{"compound": "cyclo[C(CC)CCC(CH2)CHCH] surface species on ruthenium (10-15)", "method": "r2SCAN+rVV10//rev-vdW-DF2", "remark": "the same calculation in rev-vdW-DF2 missed its lab check", "E_f (vs. CH4(g), H2(g)) [eV]": 9.10}